Relaxed structures from a DFT study of a free-standing 0.43 nm thick (10-11) film of NbSi2 (P6222); 11 atomic layers, both faces Si-terminated and cut 0.67 Å above the next Si layer

They can include metastable forms, forms that only their symmetry keeps from distorting, and reference structures, such as a clean host or a free molecule. Many lattices were held, and may come from another functional.

A film (3 Nb and 8 Si atoms), relaxed in PBEsol:
11
Lattice="4.8062 0 0 2.4031 7.7937 0 0 0 18.6" pbc="T T F"
Si 1.345 2.429 7.68
Si 5.816 4.822 7.852
Si 4.78 7.308 8.354
Nb 3.715 1.705 8.476
Si 3.502 4.196 8.688
Nb 2.412 6.499 9.3
Si 1.099 1.008 9.912
Nb 1.312 3.5 10.124
Si 4.78 5.691 10.246
Si 3.413 0.382 10.748
Si 3.748 2.776 10.92

A film (3 Nb and 8 Si atoms), relaxed in r2SCAN:
11
Lattice="4.8062 0 0 2.4031 7.7937 0 0 0 18.6" pbc="T T F"
Si 1.327 2.457 7.609
Si 5.798 4.792 7.858
Si 4.803 7.253 8.315
Nb 3.69 1.705 8.46
Si 3.54 4.183 8.845
Nb 2.412 6.499 9.3
Si 1.137 1.021 9.755
Nb 1.287 3.499 10.14
Si 4.803 5.746 10.285
Si 3.395 0.412 10.742
Si 3.73 2.748 10.991

A film (3 Nb and 8 Si atoms, net moment 1 μB), relaxed in r2SCAN:
11
Lattice="4.8062 0 0 2.4031 7.7937 0 0 0 18.6" pbc="T T F"
Si 1.345 2.44 7.568
Si 5.748 4.758 7.853
Si 4.813 7.222 8.287
Nb 3.698 1.705 8.469
Si 3.561 4.183 8.923
Nb 2.402 6.499 9.3
Si 1.158 1.021 9.677
Nb 1.295 3.5 10.131
Si 4.813 5.776 10.313
Si 3.344 0.447 10.747
Si 3.748 2.765 11.032
